Al2Cs2O3F2 [C2/m] by r2SCAN => average volume per atom 18.6 Å³ per atom
InFe3Sr4O12 [Im-3m] by r2SCAN+U => average volume per atom 11.9 Å³ per atom